First-principles data

When Ca(OH)2/PtSeS bilayer is calculated with r²SCAN+rVV10, the binding energy is 12.7 meV/Å², the spacing is 2.29 Å and the interface dipole is -0.292 eV.

When PtSeTe/HfSeS bilayer is calculated with r²SCAN+rVV10 (remark: unreliable, as it has next to no gap), the binding energy is 14.3 meV/Å², the spacing is 3.56 Å and the interface dipole is -0.133 eV.